{"compound": "HfZr2C2", "space_group": "C2/c", "method": "r2SCAN, Reuss's bound at 300 K", "Reuss bulk modulus at 300 K by r2SCAN [GPa]": 164.5}